DFT-HSE06 gives the Au-H pair (Au_Si–H_i) in elemental silicon (Si) (charge 0, spin 1, about Cs symmetry, nucleus: Si with 4 Si at 2.36 Å, 5.97 Å from the atom with the most spin, mean of 2 alike) (remark: the ground state is unsure; the isotropic part lacks core polarization) an isotropic hyperfine interaction with the ²⁹Si nucleus of -11.0 MHz and a ²⁹Si anisotropic hyperfine parameter b (with A∥ = a + 2b) of -2.36 MHz.
DFT-HSE06 predicts that a vacancy of Si next to interstitial F in 4H-SiC [P63mc] (4H polytype, charge -2, spin 1/2, on the quasi-cubic site of Si, about Cs symmetry, nucleus: Si with 4 C at 1.86 to 1.89 Å, 4.55 Å from the atom with the most spin, mean of 2 alike) (remark: rough, as it's sensitive to the k-mesh; the isotropic part lacks core polarization) has an isotropic hyperfine interaction with the ²⁹Si nucleus of -2.31 MHz and a ²⁹Si anisotropic hyperfine parameter b (with A∥ = a + 2b) of -1.68 MHz.